| formula | symmetry | case | expt. | functional | remark | result |
|---|---|---|---|---|---|---|
| AlB7N8 | Pmm2 | - | - | WC | - | calculated minimum vertical band gap 2.665 eV |
| westerveldite (FeAs) | - | -0.75% isotropic strain within the (100) plane | FeAs (oP8, Pnma): a = 6.03 Å (on the paper's own axes); unstrained FeAs (Pnma): density = 7.83 g/cm³ | GGA-PBEsol | - | length of lattice vector a 5.416 Å; b 3.195 Å; length of lattice vector c 5.916 Å; D_calc 8.486 g/cc; mean distance to the closest neighbouring atom 2.301 Å; minimum first-shell coordination distance d_min of As 2.301 Å |
| Li2CO3 | P63/mmc | - | Li2CO3 (C2/c): density = 2.11 g/cm³ (273 K) | r²SCAN | - | D_calc 2.181 g/cc; mean distance to the closest neighbouring atom 1.607 Å; length of lattice vector a 4.888 Å; length of lattice vector c 5.436 Å; mean distance d_avg of the 6 nearest atoms from the Li site 2.249 Å |
| ZrSSe | - | sheet, on the lattice of MoSSe | - | r²SCAN | - | average DOS within approximately ±0.2 eV of the Fermi level 0.308 states/eV per atom |
| NiCo3Ge4 | R3 | +0.8% isotropic strain within the (0001) plane | - | BLYP | - | cell volume per atom 14 Å^3/atom |
| AuLaCaSi3 | Amm2 | -0.75% isotropic strain within the (001) plane | - | CHGNet 0.3.0 (machine-learned potential) | - | energy relative to the unstrained structure 0.347 meV/atom; average in-plane stress (σxx + σyy)/2 (tensile > 0) -0.356 GPa |
| Pt3NiGe2Si2 | Pm | - | - | r²SCAN | doubtful: it includes the strain energy of another functional's geometry | ΔEf -0.5 eV atom⁻¹ |
| AlGa2Sb3 | P3m1 | +1.6% (0001) biaxial strain, out-of-plane dimension fixed | - | PET-OMAD-S (machine-learned potential) | - | energy relative to the unstrained structure 5.345 meV/atom; average in-plane stress (σxx + σyy)/2 (tensile > 0) 1.824 GPa |
| Al2BiLaO6 | R32 | - | - | GGA-PBE | - | harmonic average of the effective mass of holes over crystal directions 1.778 mₑ |
| TiSi3O8 | C2/m | - | - | GGA-PBEsol | - | cell volume per atom 8 Å^3/atom |
| alpha-SnSe | Pnma | +1.2% isotropic strain within the (100) plane | unstrained SnSe (Pnma): band gap = 0.9 eV (approximate) | PBE0@PBE | doubtful: the step to a band edge, which was taken from another method's bands, may not hold here | calculated band gap 1.7 eV |
| ScYO3 | P63/mmc | +2.4% (10-10) biaxial strain, out-of-plane dimension fixed | - | GGA-PBE | - | calculated minimum vertical band gap 3.174 eV |
| Cd5ZnS5Se | P3m1 | - | - | LAK | - | harmonic average of the effective mass of holes over crystal directions 0.510 mₑ |
| PtNbS4 | C2/m | under 1 GPa | - | DFT-LDA | - | average DOS within approximately ±0.2 eV of the Fermi level 0.619 states/eV per atom |
| Ni6CoPt | R-3m | - | - | GGA-PBEsol | - | cell volume per atom 11 Å^3/atom |
| sudburyite (PdSb) | P63/mmc | under 2 GPa | PdSb (B8_1, P63/mmc) at ambient pressure: band gap = 0 eV (a metal, no gap) | WC | - | calculated band gap 0.0 eV |